DFT results

At the GGA-PBEsol level, Sc$_{3}$Y$_{5}$ in P4mm, #99 shows a density of states within about 0.4 eV of the Fermi energy of 1.653 states/eV per atom.
At the DFT-LDA level, Ni at the Pt position in Ir$_{3}$Pt in P4/mmm, #123 (substituted fraction x = 1/8) shows a density of states within about 0.4 eV of the Fermi energy of 1.093 states/eV per atom.
At the BEEF-vdW level, Sn at the Sb position (next to 6 Zr) in BiHfSbZr in P-3m1, #164 (substituted fraction x = 1/8) shows a density of states within about 0.4 eV of the Fermi energy of 0.447 states/eV per atom.
According to MS-PBEl, a neutral vacancy on the Al sublattice (next to 6 Al and 6 Cu) in Ag$_{2}$Al$_{3}$Cu$_{2}$ in R3m, #160 (28 atoms/cell) has a density of states within about 0.4 eV of the Fermi energy of 0.304 states/eV per atom.
According to BLYP, a neutral Ni-on-Zn antisite in Al$_{2}$Ni$_{2}$Zn in P4/mbm, #127 (30 atoms/cell) has a density of states within about 0.4 eV of the Fermi energy of 0.312 states/eV per atom.
At the GGA-PBEsol level, V substituting for Nb in NbMnPd2 in P4/mmm (1 in 8) (remark: doubtful) shows a density of states within about 0.4 eV of the Fermi energy of 0.532 states/eV per atom, a spin polarisation near the Fermi level of -69.45 %, a net spin magnetic moment per cell of 14.78 μB and a largest on-site spin moment of 2.832 μB.
According to GGA-PBEsol, W at the Cu position in orthorhombic CuO$_{2}$Sr (x_W = 12.5%) has a density of states within about 0.4 eV of the Fermi energy of 0.198 states/eV per atom.
At the r²SCAN+rVV10 level, a neutral Al-on-Fe antisite (site 2 of 2) in AlFe$_{6}$Ge in P-6m2, #187 (24 atoms/cell) shows a density of states within about 0.4 eV of the Fermi energy of 0.556 states/eV per atom, a spin polarisation near the Fermi level of -35.34 %, a net spin magnetic moment per cell of 41.89 μB and a largest on-site spin moment of 2.645 μB.
At the r²SCAN level, As at the Ge position in GePtSn in F-43m, #216 (substituted fraction x = 1/8) shows a density of states within about 0.4 eV of the Fermi energy of 0.404 states/eV per atom.
According to r²SCAN-L, a neutral vacancy on the Zr sublattice (next to 6 Al, 7 Au and 1 Ni) in Al$_{2}$Au$_{3}$NiZr$_{2}$ in P3m1, #156 (32 atoms/cell) has a density of states within about 0.4 eV of the Fermi energy of 0.487 states/eV per atom.
At the r²SCAN level, GaSc$_{2}$Se$_{6}$Y$_{3}$ in Cm, #8 shows a density of states within about 0.4 eV of the Fermi energy of 0.467 states/eV per atom, an arithmetic mean of the Voigt and Reuss shear moduli of 41.21 GPa, a modulus of elasticity (Hill average) of 102.5 GPa, a ΔH$_{mix}$ relative to YScSe$_{2}$ (R3m) and YGaSe$_{2}$ (R3m) of 18.89 meV/atom, a Poisson's ratio (Voigt–Reuss–Hill average) of 0.244 and a longitudinal sound velocity v$_{l}$ (polycrystalline) of 4.751 km s⁻¹.
At the optB88-vdW level, Al$_{16}$CoRh$_{15}$ in Fm-3m, #225 shows a density of states within about 0.4 eV of the Fermi energy of 0.354 states/eV per atom.
According to HSE, As$_{3}$Nb$_{5}$P$_{3}$Ta in Imm2, #44 has a density of states within about 0.4 eV of the Fermi energy of 0.159 states/eV per atom.
At the r²SCAN level, a neutral Fe vacancy in FeCo4Al3 in P4/mmm (32-atom cell) shows a density of states within about 0.4 eV of the Fermi energy of 0.460 states/eV per atom, a spin polarisation near the Fermi level of -30.07 %, a net spin magnetic moment per cell of 15.72 μB and a largest on-site spin moment of 3.030 μB.
According to mTASK, Ga$_{2}$PdY in Cmcm, #63 has a density of states within about 0.4 eV of the Fermi energy of 0.333 states/eV per atom.
At the HSE level, a neutral vacancy on the Sn sublattice in Pd$_{2}$Sc$_{2}$Sn in R-3m, #166 (35 atoms/cell) shows a density of states within about 0.4 eV of the Fermi energy of 0.297 states/eV per atom.
According to HSE, W at the Sc position (next to 2 As and 3 S) in As$_{4}$S$_{3}$Sc$_{8}$ in C2/m, #12 (substituted fraction x = 1/16) has a density of states within about 0.4 eV of the Fermi energy of 0.322 states/eV per atom.
According to HSE, a neutral Si-on-Ni antisite in NiRuScSi$_{2}$ in I-4m2, #119 (25 atoms/cell) has a density of states within about 0.4 eV of the Fermi energy of 0.342 states/eV per atom.
According to GGA-PBEsol, Fe at the Al position (next to 9 Al and 3 Mo) in Al$_{5}$Mo in C2/c, #15 (substituted fraction x = 1/30) has a density of states within about 0.4 eV of the Fermi energy of 0.273 states/eV per atom, a spin polarisation near the Fermi level of -15.67 %, a net spin magnetic moment per cell of 2.614 μB and a largest on-site spin moment of 2.110 μB.
According to DFT-LDA, Se at the O position (4-fold site) in post-perovskite calcium iridate (substituted fraction x = 1/18) has a density of states within about 0.4 eV of the Fermi energy of 0.535 states/eV per atom.
According to AM05, a neutral vacancy on the Ge sublattice (site 6 of 6) in CGe$_{6}$Si$_{6}$Sn in P1, #1 (28 atoms/cell) has a density of states within about 0.4 eV of the Fermi energy of 0.199 states/eV per atom.
At the mBEEF level, a neutral vacancy on the C sublattice (next to 6 Ta) in C$_{8}$Ta$_{5}$VW$_{2}$ in Cm, #8 (48 atoms/cell) shows a density of states within about 0.4 eV of the Fermi energy of 0.361 states/eV per atom.
According to optB86b-vdW, MgNi$_{6}$Ti$_{5}$ in C2/m, #12 has a density of states within about 0.4 eV of the Fermi energy of 1.071 states/eV per atom.
At the OFR2 level, Ca3Ag8Ga in Cm shows a density of states within about 0.4 eV of the Fermi energy of 0.434 states/eV per atom.
According to r²SCAN, Ba4Mg4Ag4Al3Ga in R3m has a density of states within about 0.4 eV of the Fermi energy of 0.586 states/eV per atom and a ΔH$_{mix}$ relative to BaMgAgGa (R3m) and BaMgAgAl (R3m) of -0.107 meV/atom.
According to r²SCAN, AgNi$_{2}$Zr$_{2}$ in P4/mbm, #127 has a density of states within about 0.4 eV of the Fermi energy of 0.715 states/eV per atom.
According to HISS, AsPtSb in P2$_{1}$/c, #14 has a density of states within about 0.4 eV of the Fermi energy of 0.101 states/eV per atom.
At the r²SCAN level, TiBiSe2 in P-6m2 shows a density of states within about 0.4 eV of the Fermi energy of 0.370 states/eV per atom, a spin polarisation near the Fermi level of 26.71 % and a largest on-site spin moment of 0.729 μB.
At the SOGGA level, a substitutional Y impurity in alpha-elemental tin in Fd-3m, #227 (substituted fraction x = 1/32) (remark: doubtful) shows a density of states within about 0.4 eV of the Fermi energy of 0.222 states/eV per atom.
According to r²SCAN, Fe substituting for Ir in L12 TiIr3 in Pm-3m (1 in 24) has a density of states within about 0.4 eV of the Fermi energy of 0.677 states/eV per atom, a spin polarisation near the Fermi level of -0.95 %, a net spin magnetic moment per cell of 2.651 μB and a largest on-site spin moment of 2.981 μB.
According to rMS-RPBEl, a neutral W-on-Pt antisite (site 2 of 5) in WRhPt14 in P4/mmm (32-atom cell) has a density of states within about 0.4 eV of the Fermi energy of 1.124 states/eV per atom.
According to HSE, Ca$_{4}$GaP in P4/mmm, #123 has a density of states within about 0.4 eV of the Fermi energy of 0.302 states/eV per atom, an arithmetic mean of the Voigt and Reuss shear moduli of 22.21 GPa, a modulus of elasticity (Hill average) of 55.10 GPa, an elastic stiffness coefficient c$_{11}$ of 63.85 GPa, an elastic stiffness coefficient c$_{12}$ of 33.49 GPa and an elastic stiffness coefficient c$_{13}$ of 10.50 GPa.